Simulation summary

tistarite (Ti2O3), point defect Hf_Ti, sublattice concentration 1/16 by PBEsol+DMFT => largest local d moment surviving at long times in the paramagnet 0.226 μB, largest unscreened (instantaneous) d-shell local moment 1.363 μB
D022 VAl3, point defect W_Al (site 2 of 2), dopant: W, 16.7% by PBEsol+DMFT => largest local d moment surviving at long times in the paramagnet 0.292 μB, largest unscreened (instantaneous) d-shell local moment 1.864 μB
K2TiFeO6 [P4mm], neutral O vacancy (next to 1 Fe), 40-atom cell by PBEsol+DMFT => largest local d moment surviving at long times in the paramagnet 3.908 μB, largest unscreened (instantaneous) d-shell local moment 4.033 μB
orthorhombic CrIr5 [#65], (010) surface plane, film thickness 17.0 Å by PBEsol+DMFT => largest local d moment surviving at long times in the paramagnet 0.715 μB, largest unscreened (instantaneous) d-shell local moment 2.133 μB, quasiparticle mass renormalization 1.243
rhombohedral CoPt3Ni3 [#160] by PBEsol+DMFT => largest local d moment surviving at long times in the paramagnet 1.393 μB, largest unscreened (instantaneous) d-shell local moment 1.857 μB, quasiparticle mass renormalization 2.506
rhombohedral CrSb3S8 [#166], ultrathin sheet, number of layers: 1 by PBEsol+DMFT => largest local d moment surviving at long times in the paramagnet 2.138 μB, largest unscreened (instantaneous) d-shell local moment 2.710 μB
Mn3Sb, slab cut parallel to the (111) plane, ~9 Å thick by PBEsol+DMFT => largest local d moment surviving at long times in the paramagnet 3.081 μB, largest unscreened (instantaneous) d-shell local moment 3.343 μB
rhombohedral RuCu3O6 [#148], point defect Rh_Ru (site 1 of 2), sublattice concentration 1/4 by PBEsol+DMFT => largest local d moment surviving at long times in the paramagnet 1.504 μB, largest unscreened (instantaneous) d-shell local moment 2.189 μB
Ca2V3O8 [C2/m] by PBEsol+DMFT => largest local d moment surviving at long times in the paramagnet 0.995 μB, largest unscreened (instantaneous) d-shell local moment 1.564 μB
orthorhombic Ir2Si [#62], point defect Co_Si, sublattice concentration 1/8 by PBEsol+DMFT => largest local d moment surviving at long times in the paramagnet 1.062 μB, largest unscreened (instantaneous) d-shell local moment 1.704 μB
rhombohedral Cr3GaHfSe8 [#160], neutral point defect V_Cr, simulation box of 26 atoms by PBEsol+DMFT => largest local d moment surviving at long times in the paramagnet 3.219 μB, largest unscreened (instantaneous) d-shell local moment 3.436 μB
tetragonal Ni5SiSe2 [#139] by PBEsol+DMFT => largest local d moment surviving at long times in the paramagnet 0.088 μB, largest unscreened (instantaneous) d-shell local moment 1.023 μB, quasiparticle mass renormalization 1.345
AuCuF6 [P21/c], (010) surface, 5.5 Å film by PBEsol+DMFT => largest local d moment surviving at long times in the paramagnet 0.975 μB, largest unscreened (instantaneous) d-shell local moment 1.036 μB
cubic MnN [#225] by PBEsol+DMFT (remark: not the ground state) => largest local d moment surviving at long times in the paramagnet 2.987 μB, largest unscreened (instantaneous) d-shell local moment 3.298 μB
tetragonal SrNi4SbAs2 [#123], neutral point defect Sr_i, simulation box of 32 atoms by PBEsol+DMFT => largest local d moment surviving at long times in the paramagnet 0.143 μB, largest unscreened (instantaneous) d-shell local moment 0.986 μB
cubic Fe3Si [#225], vanadium dopant on a Fe site (next to 8 Fe), sublattice concentration 1/24 by PBEsol+DMFT => largest local d moment surviving at long times in the paramagnet 2.312 μB, largest unscreened (instantaneous) d-shell local moment 2.586 μB